Simulation summary

| Crystal | Space group | System | Functional | Remark | Result |
|---|---|---|---|---|---|
| hexagonal NbAu2 | P6/mmm, hexagonal | Ni incorporated on the Au sublattice, 1 out of 18 | HSE12s | - | density of states within about 0.4 eV of the Fermi level 0.264 states/eV per atom |
| (001)-oriented monoclinic Ge5Si surface | C2/m, monoclinic | H-capped slab of thickness 10.2 Å | HSE | - | distance between the film's outermost nuclei other than H 8.870 Å; shortest distance between two atoms other than H 2.401 Å |
| (100)-oriented orthorhombic ordered RbCl0.2I0.8 surface | Immm, orthorhombic | thickness t = 10.0 Å | GGA-PBEsol | - | ionization energy 5.4 eV |
| orthorhombic ordered Sn0.5Si3.5Ge3C | Imm2, orthorhombic | - | GGA-PBEsol | - | density of states within about 0.4 eV of the Fermi level 0.231 states/eV per atom |
| rhombohedral NaBiZr2O6 | R3, rhombohedral | Sn incorporated on the Bi sublattice, 1 out of 4 | DD-PBE0 | doubtful | calculated widest gap near the Fermi level 1.786 eV |
| Sn4S7Te | Pm | neutral Sn-on-S antisite (site 4 of 7), 24-atom cell | r2SCAN+D3(BJ) | - | mean outward shift of the defect site's first shell of neighbours 0.062 Å; largest shift of a host atom 0.677 Å |
| (100)-oriented tetragonal USbSe surface | P4/nmm, tetragonal | thickness t = 10.2 Å | GGA-PBEsol | - | work function 3.9 eV |
| RbTlS2O8 | R32 | - | r²SCAN | - | lattice constant a 4.907 Å; lattice constant c 25.88 Å |